Sc6PdAuIn4 [I4/mmm] / r²SCAN / N(E) within ~0.4 eV of EF 0.706 states/eV per atom
MgRuNiAl [F-43m, cubic] / r²SCAN / intrinsic resistivity at 300 K 4.5 micro-ohm cm